Calculated properties

At the DFT-r2SCAN level, S substitution for Ni at the (111) TB in MnP-type NiSi (preferred segregation site, areal solute density 1/1.14 nm⁻²) shows a shortest S-Ni distance from the solute of 2.23 Å, a shortest S-Si distance from the solute of 2.25 Å, a Bader charge of the S solute of -1.22 e and a Voronoi volume of the S solute of 14.3 Å³.